HSE06 run on zinc-blende AlP, phosphorus-site iodine (I_P) finished: I–Al nearest-neighbour bond length for charge +1 = 2.75 Å, I off-site displacement, q = +1 = 0.14 Å, I–Al nearest-neighbour bond length for charge 0 = 2.74 Å, I off-site displacement, q = 0 = 0.15 Å